Relaxed structures from a DFT study of these cases:
- an O vacancy with added 2 H near the interface of SiO2 on the polar faces of GaN
- an O vacancy near the interface of SiO2 on the polar faces of GaN

They can include metastable forms and reference structures, such as a clean host or a free molecule. Learned potentials proposed many of the starting structures, and made any amorphous part.

A periodic cell (Ga79H8N75O72Si33, charge +3, net moment 1 μB), relaxed in HSE06:
267
Lattice="11.4786 0 0 -0.4415 11.4701 0 0.483 -0.349 25.1699" pbc="T T T"
N 2.309 8.856 0.34
N 8.536 7.177 0.466
N 5.511 8.072 0.523
N 3.169 5.739 0.604
N 9.446 4.205 0.721
N 6.281 4.963 0.66
N 0.124 6.537 0.685
N 4.567 11.149 0.651
N 1.923 0.514 0.803
N 10.327 1.206 0.836
N 10.713 9.613 0.792
N 7.698 10.419 0.796
N 7.217 1.971 0.862
N 1.023 3.494 0.856
N 4.143 2.73 0.993
Ga 4.1 9.36 1.174
Ga 8.061 5.442 1.346
Ga 4.995 6.279 1.27
Ga 1.877 7.1 1.252
Ga 10.287 7.794 1.311
Ga 7.279 8.587 1.32
Ga 1.033 10.143 1.317
Ga 6.745 0.167 1.414
Ga 9.005 2.438 1.449
Ga 11.178 4.784 1.405
Ga 3.717 0.904 1.451
Ga 0.56 1.725 1.498
Ga 5.915 3.244 1.49
Ga 2.773 3.988 1.466
Ga 9.443 10.927 1.464
N 4.991 6.29 3.206
N 1.913 7.07 3.199
N 10.269 7.802 3.245
N 7.222 8.555 3.238
N 4.111 9.322 3.153
N 1.041 10.097 3.246
N 6.762 0.152 3.338
N 11.17 4.758 3.323
N 8.075 5.514 3.262
N 3.685 0.912 3.366
N 0.591 1.697 3.398
N 8.972 2.459 3.37
N 5.891 3.233 3.39
N 2.786 4.003 3.362
N 9.427 10.87 3.374
Ga 3.236 5.801 3.938
Ga 0.142 6.55 3.933
Ga 5.433 8.066 3.902
Ga 2.368 8.837 3.919
Ga 1.913 0.401 3.995
Ga 10.3 1.185 4.039
Ga 7.204 1.937 4.017
Ga 4.114 2.712 4.021
Ga 1.016 3.491 4.015
Ga 9.4 4.253 3.989
Ga 6.312 5.031 3.977
Ga 8.526 7.286 3.961
Ga 10.754 9.577 3.954
Ga 7.653 10.345 3.977
Ga 4.559 11.087 3.97
N 1.903 0.395 5.918
N 7.186 1.936 5.931
N 4.097 2.711 5.944
N 1.012 3.475 5.924
N 9.386 4.259 5.911
N 6.312 5.024 5.902
N 3.247 5.783 5.865
N 0.145 6.539 5.871
N 8.521 7.291 5.892
N 5.442 8.061 5.854
N 2.365 8.841 5.86
N 10.762 9.574 5.883
N 7.65 10.336 5.907
N 4.559 11.097 5.906
N 10.299 1.176 5.96
Ga 1.925 7.053 6.512
Ga 10.287 7.808 6.55
Ga 6.769 0.144 6.571
Ga 3.666 0.906 6.562
Ga 0.606 1.686 6.588
Ga 8.952 2.464 6.554
Ga 5.874 3.237 6.571
Ga 2.766 4.012 6.565
Ga 11.164 4.745 6.551
Ga 8.063 5.521 6.602
Ga 4.997 6.289 6.578
Ga 7.199 8.561 6.575
Ga 4.128 9.318 6.571
Ga 1.03 10.091 6.584
Ga 9.428 10.832 6.558
N 1.94 7.048 8.425
N 6.777 0.144 8.51
N 3.656 0.906 8.497
N 0.62 1.674 8.525
N 8.934 2.459 8.465
N 5.858 3.238 8.501
N 2.731 4.017 8.491
N 11.152 4.721 8.477
N 8.042 5.512 8.549
N 5.002 6.278 8.524
N 10.277 7.802 8.485
N 7.208 8.56 8.523
N 4.141 9.316 8.527
N 1.03 10.094 8.541
N 9.448 10.815 8.489
Ga 10.281 1.177 9.027
Ga 0.171 6.525 9.018
Ga 7.176 1.951 9.138
Ga 4.062 2.733 9.069
Ga 9.383 4.226 9.146
Ga 2.349 8.798 9.143
Ga 4.559 11.134 9.123
Ga 1.922 0.398 9.236
Ga 0.988 3.466 9.202
Ga 3.229 5.777 9.185
Ga 8.524 7.286 9.203
Ga 5.473 8.029 9.212
Ga 10.761 9.546 9.216
Ga 7.685 10.345 9.169
Ga 6.274 4.992 9.257
N 10.245 1.184 10.895
N 3.997 2.758 10.947
N 0.229 6.52 10.881
N 7.133 1.953 11.077
N 9.363 4.207 11.077
N 3.24 5.767 11.1
N 2.388 8.798 11.079
N 7.751 10.368 11.107
N 4.544 11.15 11.091
N 0.906 3.432 11.213
N 8.52 7.266 11.169
N 5.493 8.05 11.221
N 10.8 9.485 11.238
N 1.94 0.403 11.282
N 6.222 4.958 11.262
Ga 4.14 9.343 11.473
Ga 11.11 4.844 11.626
Ga 6.807 0.156 11.699
Ga 3.761 1.045 11.735
Ga 0.445 1.571 11.705
Ga 8.93 2.412 11.67
Ga 5.729 3.115 11.725
Ga 10.353 7.595 11.68
Ga 9.548 10.906 11.679
Ga 2.727 4 11.791
Ga 8.027 5.451 11.787
Ga 1.907 7 11.787
Ga 7.282 8.617 11.875
Ga 1.105 10.026 11.911
Ga 4.916 6.271 11.981
O 10.621 6.04 13.081
O 10.956 0.316 13.181
O 4.892 2.017 13.2
H 2.752 3.937 13.319
H 1.703 6.922 13.301
O 8.936 1.97 13.424
O 6.19 11.263 13.428
O 8.176 5.317 13.578
O 1.495 9.7 13.642
O 7.438 8.924 13.663
O 4.76 6.416 13.808
Si 9.817 0.909 14.248
Si 9.597 5.566 14.269
Si 7.082 10.331 14.382
O 8.489 11.108 14.744
Si 4.944 2.356 14.813
O 6.033 3.573 14.932
O 10.117 4.227 14.988
Si 2.354 9.442 14.959
O 3.547 10.55 14.977
O 3.075 8.003 15.061
Si 3.911 6.626 15.165
O 3.477 2.821 15.307
O 2.834 5.406 15.343
O 9.604 6.78 15.345
O 10.564 1.65 15.473
O 5.397 1.124 15.748
O 0.956 3.466 15.693
O 6.117 10.186 15.691
Si 10.869 3.17 15.943
Si 2.481 3.94 15.908
Si 4.747 10.999 15.962
O 7.362 5.75 16.113
Si 6.759 4.226 16.223
O 1.44 9.629 16.272
Si 8.494 6.87 16.497
O 4.779 6.697 16.589
O 8.114 8.435 16.728
O 7.881 3.206 16.764
O 10.386 9.838 16.873
O 5.62 4.356 17.376
O 10.336 3.291 17.495
O 2.639 3.989 17.504
Si 0.398 9.57 17.458
Si 8.924 9.589 17.525
O 4.283 10.689 17.498
O 7.989 10.891 17.75
Si 5.261 5.849 17.901
O 9.088 6.429 17.947
Si 8.818 3.13 18.083
O 0.481 8.118 18.216
O 0.799 10.725 18.546
O 6.574 6.33 18.796
O 8.564 1.75 18.88
Si 2.704 4.785 18.87
Si 4.834 -0.205 18.987
Si 7.936 0.279 19.039
O 4.028 5.719 18.954
O 3.877 1.102 19.135
O 1.406 5.727 19.134
Si 8.123 5.886 19.122
O 9.324 9.156 19.054
O 6.342 0.287 19.248
O 8.37 4.285 19.151
Si 0.957 7.237 19.466
O 2.774 3.593 19.966
Si 1.088 -0.233 20.065
O 2.282 7.933 20.124
O 3.962 10.085 20.095
Si 3.039 2.02 20.163
O 1.603 1.279 20.322
Si 9.344 10.072 20.388
O 8.049 11.022 20.396
O 10.601 11.075 20.539
O 8.631 6.509 20.554
O 11.257 7.153 20.61
Si 2.767 9.282 20.84
O 1.534 10.279 21.039
Si 9.801 7.369 21.259
O 3.985 2.043 21.494
O 9.405 8.91 21.512
H 2.601 6.211 22.402
O 3.138 8.683 22.406
H 4.516 8.548 22.764
O 9.901 6.85 22.872
Si 4.289 2.425 22.987
O 5.425 8.734 23.163
O 2.435 5.945 23.317
O 5.813 2.844 23.369
O 5.043 5.546 23.443
O 7.203 6.491 23.5
O 9.832 2.314 23.586
O 11.304 4.585 23.593
O 0.838 7.958 23.552
O 1.132 1.216 23.711
O 3.316 3.564 23.663
O 8.67 4.711 23.727
O 1.83 10.339 23.744
O 9.675 10.716 23.708
O 7.506 -0.196 23.767
O 3.808 1.071 23.825
O 7.837 8.725 23.822
Si 2.183 8.785 23.788
Ga 5.274 10.909 23.816
Ga 6.529 4.484 23.907
Ga 0.522 6.216 23.928
Si 8.785 6.396 23.934
Ga 10.845 0.877 24.047
Si 6.46 7.866 24.01
Si 10.016 3.787 24.122
Si 3.661 5.091 24.057
Si 2.372 0.38 24.238
Si 8.229 10.267 24.201
H 11.131 9.308 24.944
H 7.695 1.586 25.011
H 1.513 3.083 25.007
H 4.7 2.354 25.16

A periodic cell (Ga79H8N75O72Si33, charge +2), relaxed in HSE06:
267
Lattice="11.4786 0 0 -0.4415 11.4701 0 0.483 -0.349 25.1699" pbc="T T T"
N 8.544 7.151 0.477
N 2.339 8.785 0.497
N 5.54 8.041 0.599
N 4.585 11.106 0.62
N 9.493 4.19 0.711
N 6.295 4.919 0.661
N 3.226 5.746 0.722
N 0.155 6.539 0.749
N 1.923 0.429 0.793
N 10.35 1.181 0.825
N 10.743 9.578 0.835
N 7.744 10.353 0.844
N 7.246 1.94 0.86
N 1.06 3.463 0.851
N 4.152 2.713 0.97
Ga 4.114 9.322 1.216
Ga 8.086 5.407 1.319
Ga 5.032 6.249 1.316
Ga 10.296 7.766 1.341
Ga 1.074 10.074 1.349
Ga 6.773 0.127 1.387
Ga 3.724 0.877 1.402
Ga 9.039 2.423 1.423
Ga 11.215 4.77 1.401
Ga 1.909 7.07 1.358
Ga 7.31 8.532 1.358
Ga 0.6 1.678 1.465
Ga 5.924 3.2 1.474
Ga 2.81 3.98 1.475
Ga 9.486 10.9 1.474
N 4.135 9.302 3.198
N 6.78 0.126 3.326
N 3.704 0.886 3.341
N 11.194 4.735 3.33
N 8.094 5.486 3.254
N 5.022 6.265 3.253
N 1.929 7.042 3.294
N 10.281 7.778 3.282
N 7.243 8.527 3.277
N 1.059 10.069 3.287
N 0.615 1.674 3.381
N 8.994 2.438 3.357
N 5.907 3.204 3.385
N 2.806 3.979 3.379
N 9.451 10.852 3.391
Ga 5.455 8.045 3.927
Ga 1.934 0.379 3.985
Ga 10.325 1.17 4.027
Ga 7.225 1.911 3.997
Ga 4.131 2.68 4.007
Ga 1.035 3.464 4.008
Ga 9.42 4.23 3.976
Ga 6.338 4.999 3.977
Ga 3.261 5.771 3.966
Ga 0.154 6.524 3.96
Ga 8.541 7.254 3.975
Ga 2.389 8.819 3.955
Ga 10.772 9.555 3.97
Ga 7.673 10.325 3.973
Ga 4.578 11.071 3.965
N 1.918 0.381 5.918
N 7.203 1.918 5.922
N 4.112 2.691 5.94
N 1.025 3.457 5.925
N 9.401 4.242 5.908
N 6.331 5.003 5.908
N 3.264 5.762 5.894
N 0.154 6.52 5.9
N 8.533 7.27 5.91
N 5.456 8.045 5.881
N 2.381 8.828 5.897
N 10.774 9.557 5.904
N 7.664 10.321 5.913
N 4.574 11.084 5.911
N 10.315 1.163 5.958
Ga 8.966 2.449 6.543
Ga 1.939 7.036 6.523
Ga 6.784 0.13 6.564
Ga 3.679 0.89 6.557
Ga 0.62 1.671 6.583
Ga 5.889 3.217 6.56
Ga 2.78 3.991 6.562
Ga 11.176 4.725 6.552
Ga 8.079 5.5 6.604
Ga 5.016 6.27 6.584
Ga 10.298 7.792 6.56
Ga 7.215 8.547 6.579
Ga 4.144 9.307 6.581
Ga 1.043 10.08 6.59
Ga 9.44 10.821 6.556
N 1.949 7.04 8.44
N 6.787 0.136 8.509
N 3.663 0.896 8.496
N 0.628 1.665 8.526
N 8.944 2.451 8.461
N 5.867 3.228 8.495
N 2.739 4.007 8.492
N 11.16 4.71 8.482
N 5.013 6.268 8.533
N 10.285 7.794 8.497
N 7.219 8.553 8.53
N 4.151 9.309 8.541
N 9.456 10.809 8.492
N 8.052 5.501 8.556
N 1.038 10.087 8.552
Ga 10.289 1.17 9.024
Ga 0.179 6.515 9.019
Ga 7.185 1.943 9.129
Ga 4.071 2.724 9.058
Ga 9.392 4.216 9.145
Ga 2.357 8.791 9.149
Ga 4.568 11.129 9.12
Ga 1.929 0.391 9.234
Ga 0.997 3.457 9.199
Ga 3.238 5.768 9.184
Ga 8.531 7.278 9.204
Ga 5.483 8.021 9.213
Ga 10.767 9.54 9.217
Ga 7.694 10.339 9.168
Ga 6.283 4.982 9.253
N 10.249 1.184 10.895
N 4 2.756 10.935
N 0.233 6.518 10.883
N 7.137 1.954 11.068
N 9.367 4.205 11.081
N 3.243 5.765 11.1
N 2.393 8.799 11.091
N 7.756 10.367 11.108
N 4.548 11.151 11.09
N 0.909 3.431 11.214
N 8.523 7.267 11.171
N 5.498 8.049 11.221
N 10.801 9.484 11.24
N 1.943 0.403 11.285
N 6.224 4.958 11.262
Ga 4.147 9.344 11.472
Ga 11.112 4.846 11.626
Ga 6.812 0.158 11.69
Ga 3.764 1.046 11.727
Ga 0.449 1.573 11.701
Ga 8.932 2.41 11.665
Ga 5.731 3.117 11.714
Ga 10.357 7.596 11.679
Ga 9.551 10.906 11.681
Ga 2.733 3.997 11.783
Ga 8.028 5.452 11.781
Ga 1.911 6.998 11.788
Ga 7.285 8.616 11.876
Ga 1.104 10.027 11.912
Ga 4.918 6.275 11.979
O 10.615 6.057 13.076
O 10.942 0.317 13.188
O 4.893 2.046 13.187
H 2.759 3.93 13.309
H 1.699 6.926 13.301
O 8.921 1.97 13.42
O 6.181 11.272 13.418
O 8.166 5.339 13.574
O 7.419 8.93 13.666
O 1.439 9.715 13.654
O 4.741 6.455 13.8
Si 9.802 0.913 14.249
Si 9.588 5.585 14.263
Si 7.061 10.339 14.381
O 8.469 11.115 14.746
Si 4.936 2.407 14.792
O 6.01 3.636 14.903
O 3.523 10.597 14.928
O 10.111 4.237 14.957
O 3.052 8.046 15.05
Si 2.329 9.485 14.957
Si 3.875 6.66 15.149
O 3.468 2.859 15.292
O 2.795 5.439 15.295
O 9.597 6.794 15.342
O 10.543 1.665 15.471
O 5.405 1.17 15.707
O 0.943 3.473 15.662
O 6.078 10.209 15.678
Si 10.855 3.189 15.926
Si 2.459 3.976 15.883
Si 4.719 11.051 15.923
O 7.32 5.824 16.083
Si 6.731 4.296 16.196
O 1.444 9.69 16.287
Si 8.469 6.924 16.476
O 4.726 6.724 16.578
O 7.867 3.283 16.72
O 8.125 8.501 16.677
O 10.38 9.945 16.835
O 5.591 4.397 17.35
Si 0.368 9.604 17.449
O 4.217 10.79 17.446
O 10.317 3.339 17.47
O 2.612 4.051 17.47
Si 8.92 9.664 17.482
O 7.97 10.954 17.695
Si 5.201 5.877 17.895
O 9.03 6.485 17.934
Si 8.792 3.19 18.049
O 0.352 8.105 18.106
O 0.787 10.689 18.601
O 8.537 1.807 18.831
O 6.515 6.368 18.777
Si 4.803 -0.141 18.949
Si 2.633 4.824 18.857
O 3.969 5.746 18.943
Si 7.914 0.333 18.99
O 9.314 9.231 19.008
O 8.331 4.333 19.118
O 1.324 5.762 19.076
Si 8.064 5.931 19.106
O 6.322 0.336 19.173
O 3.864 1.159 19.189
Si 0.851 7.269 19.388
O 2.663 3.619 19.921
O 2.172 8.036 19.937
O 3.943 10.082 19.963
Si 1.084 -0.225 20.114
Si 3 2.076 20.21
O 1.577 1.294 20.335
O 8.037 11.091 20.344
Si 9.313 10.116 20.364
O 8.559 6.546 20.534
O 11.172 7.217 20.552
O 10.594 11.075 20.576
Si 2.748 9.302 20.708
O 1.571 10.318 21.086
Si 9.729 7.405 21.25
O 3.894 2.238 21.549
O 9.3 8.944 21.471
O 3.223 8.561 22.186
O 5.34 0.208 22.435
H 4.202 8.596 22.434
Si 4.749 1.661 22.756
O 9.821 6.893 22.839
O 5.824 2.715 23.405
O 5.319 8.802 23.396
O 4.957 5.41 23.454
O 1.131 0.737 23.573
O 10.041 2.357 23.553
O 11.387 4.713 23.622
O 7.127 6.457 23.553
O 0.782 8.153 23.611
O 8.735 4.719 23.728
O 2.6 6.622 23.707
O 9.73 10.621 23.742
H 2.754 4.149 23.761
Si 2.355 8.502 23.831
O 2.495 10.166 23.801
Ga 5.409 10.695 23.834
O 7.601 -0.274 23.859
O 3.634 1.292 23.932
Ga 6.394 4.381 23.933
Si 8.743 6.395 23.922
O 7.862 8.648 23.853
Ga 10.874 0.805 24.032
Ga 0.629 6.347 23.977
Si 10.112 3.842 24.102
Si 3.531 5.345 24.136
Si 6.432 7.87 24.071
Si 2.471 0.189 24.205
Si 8.303 10.173 24.254
H 7.705 1.551 25.008
H 1.567 3.095 25.002
H 11.204 9.246 24.981
H 4.628 2.352 25.127

A periodic cell (Ga79H8N75O72Si33, charge +2), relaxed in HSE06:
267
Lattice="11.4786 0 0 -0.4415 11.4701 0 0.483 -0.349 25.1699" pbc="T T T"
N 2.349 8.847 0.386
N 8.53 7.143 0.498
N 4.585 11.127 0.609
N 9.445 4.177 0.746
N 3.292 5.786 0.693
N 0.177 6.478 0.724
N 5.556 8.049 0.679
N 1.912 0.491 0.806
N 1.06 3.484 0.841
N 6.326 4.921 0.766
N 10.741 9.572 0.797
N 7.737 10.35 0.833
N 10.324 1.185 0.862
N 7.23 1.927 0.894
N 4.153 2.738 0.927
Ga 4.108 9.338 1.202
Ga 1.925 7.088 1.28
Ga 10.331 7.739 1.27
Ga 1.069 10.104 1.297
Ga 6.764 0.115 1.406
Ga 3.722 0.906 1.382
Ga 2.812 4.026 1.433
Ga 11.2 4.752 1.415
Ga 8.1 5.425 1.394
Ga 5.048 6.26 1.383
Ga 7.325 8.536 1.404
Ga 0.578 1.718 1.484
Ga 9.013 2.416 1.479
Ga 5.91 3.196 1.51
Ga 9.483 10.891 1.482
N 1.936 7.058 3.241
N 10.29 7.779 3.238
N 4.132 9.314 3.19
N 1.059 10.08 3.248
N 6.779 0.124 3.338
N 3.705 0.902 3.325
N 11.185 4.731 3.339
N 8.102 5.496 3.308
N 5.03 6.273 3.299
N 7.251 8.536 3.31
N 0.607 1.687 3.393
N 8.985 2.44 3.398
N 5.901 3.205 3.409
N 2.806 3.994 3.351
N 9.45 10.852 3.393
Ga 0.162 6.533 3.93
Ga 5.453 8.062 3.943
Ga 2.384 8.828 3.932
Ga 10.78 9.551 3.949
Ga 1.933 0.385 3.969
Ga 10.325 1.168 4.042
Ga 7.215 1.909 4.022
Ga 4.117 2.693 4.011
Ga 1.042 3.475 4.008
Ga 9.424 4.232 4.009
Ga 6.34 5.002 4.008
Ga 3.252 5.784 3.958
Ga 8.563 7.267 3.99
Ga 7.676 10.332 3.995
Ga 4.568 11.081 3.965
N 1.918 0.385 5.906
N 7.199 1.921 5.94
N 4.106 2.699 5.942
N 1.028 3.463 5.924
N 9.403 4.244 5.932
N 6.331 5.006 5.931
N 3.259 5.769 5.888
N 0.157 6.526 5.88
N 8.54 7.278 5.921
N 5.456 8.055 5.892
N 2.379 8.834 5.879
N 10.776 9.56 5.888
N 7.665 10.329 5.927
N 4.57 11.092 5.91
N 10.315 1.164 5.968
Ga 1.936 7.044 6.516
Ga 6.779 0.132 6.577
Ga 3.675 0.896 6.558
Ga 0.623 1.675 6.582
Ga 8.965 2.449 6.557
Ga 5.883 3.22 6.573
Ga 2.778 4 6.567
Ga 11.182 4.733 6.552
Ga 8.081 5.508 6.617
Ga 5.011 6.277 6.588
Ga 10.306 7.796 6.559
Ga 7.217 8.552 6.587
Ga 4.138 9.315 6.581
Ga 1.043 10.085 6.582
Ga 9.446 10.82 6.561
N 1.948 7.045 8.433
N 6.784 0.138 8.518
N 3.662 0.901 8.496
N 0.629 1.669 8.524
N 8.942 2.451 8.47
N 5.864 3.23 8.504
N 2.738 4.011 8.494
N 11.163 4.715 8.482
N 5.01 6.273 8.535
N 10.288 7.797 8.495
N 7.219 8.556 8.535
N 4.148 9.314 8.539
N 1.037 10.092 8.545
N 9.458 10.809 8.495
N 8.052 5.506 8.564
Ga 10.291 1.171 9.026
Ga 0.181 6.519 9.02
Ga 7.182 1.947 9.138
Ga 4.068 2.727 9.066
Ga 9.394 4.219 9.146
Ga 2.355 8.796 9.147
Ga 4.563 11.133 9.126
Ga 1.928 0.395 9.236
Ga 0.997 3.46 9.202
Ga 3.235 5.773 9.185
Ga 8.534 7.283 9.208
Ga 5.481 8.027 9.214
Ga 10.769 9.542 9.219
Ga 7.695 10.342 9.172
Ga 6.28 4.985 9.256
N 10.248 1.185 10.896
N 3.998 2.757 10.941
N 0.232 6.52 10.882
N 7.135 1.957 11.076
N 9.368 4.206 11.079
N 3.24 5.767 11.099
N 2.391 8.801 11.088
N 7.756 10.37 11.11
N 4.545 11.153 11.094
N 0.908 3.431 11.215
N 8.523 7.269 11.173
N 5.497 8.053 11.22
N 10.8 9.486 11.239
N 1.942 0.406 11.283
N 6.222 4.958 11.26
Ga 4.145 9.345 11.476
Ga 11.113 4.846 11.626
Ga 6.811 0.16 11.692
Ga 3.762 1.048 11.739
Ga 0.447 1.573 11.707
Ga 8.932 2.413 11.667
Ga 5.727 3.118 11.723
Ga 10.358 7.596 11.682
Ga 9.551 10.908 11.682
Ga 2.731 3.999 11.786
Ga 8.027 5.452 11.777
Ga 1.909 7.001 11.788
Ga 7.284 8.618 11.876
Ga 1.103 10.03 11.91
Ga 4.918 6.275 11.972
O 10.616 6.053 13.073
O 10.95 0.326 13.186
O 4.872 2.039 13.195
H 2.757 3.93 13.313
H 1.691 6.928 13.299
O 8.928 1.976 13.421
O 6.187 11.282 13.421
O 8.168 5.325 13.567
O 7.418 8.933 13.664
O 1.436 9.724 13.65
O 4.75 6.443 13.789
Si 9.808 0.917 14.25
Si 9.585 5.583 14.259
Si 7.066 10.344 14.38
O 8.478 11.115 14.738
Si 4.923 2.401 14.803
O 6.006 3.623 14.896
Si 2.33 9.482 14.948
O 3.524 10.594 14.922
O 10.108 4.242 14.967
O 3.058 8.045 15.01
Si 3.878 6.661 15.132
O 3.464 2.867 15.317
O 2.794 5.443 15.28
O 9.586 6.806 15.32
O 10.545 1.667 15.474
O 5.391 1.163 15.717
O 0.939 3.478 15.666
O 6.084 10.211 15.675
Si 10.853 3.191 15.932
Si 2.452 3.991 15.893
Si 4.717 11.04 15.926
O 7.318 5.819 16.062
Si 6.723 4.294 16.185
O 1.447 9.661 16.28
Si 8.464 6.92 16.461
O 4.729 6.738 16.554
O 7.858 3.283 16.717
O 8.11 8.492 16.681
O 10.387 9.884 16.834
O 5.58 4.408 17.333
O 4.224 10.747 17.442
O 10.307 3.333 17.474
O 2.58 4.102 17.479
Si 0.384 9.593 17.456
Si 8.924 9.643 17.485
O 7.987 10.947 17.692
Si 5.204 5.896 17.873
O 9.042 6.466 17.907
Si 8.78 3.188 18.047
O 0.422 8.132 18.182
O 0.768 10.743 18.549
O 6.526 6.383 18.738
O 8.513 1.806 18.828
Si 2.653 4.856 18.876
O 3.984 5.782 18.93
Si 4.795 -0.191 18.951
Si 7.907 0.323 18.978
O 9.305 9.217 19.017
O 3.852 1.124 19.145
O 8.32 4.335 19.115
Si 8.065 5.936 19.081
O 6.315 0.312 19.167
O 1.353 5.785 19.154
Si 0.896 7.298 19.481
O 2.753 3.629 19.912
O 3.943 10.063 19.977
Si 1.087 -0.189 20.066
Si 3 2.067 20.149
O 2.188 8.044 20.097
O 1.545 1.351 20.265
O 8.044 11.101 20.341
Si 9.319 10.12 20.36
O 8.536 6.569 20.503
O 11.153 7.224 20.578
O 10.602 11.078 20.555
Si 2.782 9.332 20.852
O 1.599 10.417 21.045
Si 9.703 7.408 21.244
O 3.912 2.145 21.5
O 9.296 8.959 21.484
O 5.25 -0.03 22.363
O 3.158 8.787 22.359
Si 4.701 1.43 22.649
O 9.719 6.859 22.813
H 6.862 1.702 22.955
O 6.109 2.264 23.2
O 4.931 4.449 23.529
O 5.367 8.829 23.477
O 11.138 4.602 23.56
O 2.36 5.026 23.558
O 6.988 6.429 23.628
O 1.075 7.69 23.557
O 1.047 1.145 23.704
O 9.703 2.281 23.65
H 4.166 6.828 23.721
Si 2.283 8.716 23.73
O 7.638 -0.329 23.781
O 8.563 4.718 23.753
O 1.767 10.252 23.816
Ga 5.437 10.619 23.825
O 9.768 10.608 23.768
O 3.643 1.195 23.883
Ga 0.834 5.926 23.945
Si 8.667 6.487 23.941
O 7.923 8.542 23.9
Ga 6.632 4.435 24.035
Ga 10.782 0.851 24.073
Si 9.93 3.78 24.144
Si 3.793 5.44 24.076
Si 2.303 0.329 24.232
Si 6.399 7.887 24.156
Si 8.331 10.123 24.242
H 7.738 1.546 25.047
H 1.542 3.114 24.989
H 11.166 9.301 24.95
H 4.627 2.399 25.085
